Within HSE06 on r2SCAN geometries, GaN (P63mc) with Ti on 6.25% of the Ga sites (2.7×10²¹ cm⁻³) (periodic array of neutral dopants, at the undoped r2SCAN lattice, site symmetry m, no spin-orbit coupling) (remark: not checked against measurements; another form is close in energy, and other methods may prefer it) is found to have a computed mean energy of the majority-spin Ti d level in the gap (above the valence band edge) of 2.70 eV, a computed bottom of the majority-spin Ti d level in the gap (above the valence band edge) of 2.56 eV, a computed top of the majority-spin Ti d level in the gap (above the valence band edge) of 2.84 eV, a filling of the majority-spin Ti d level in the gap of 100 % and a share on Ti of the majority-spin Ti d level in the gap of 82 %.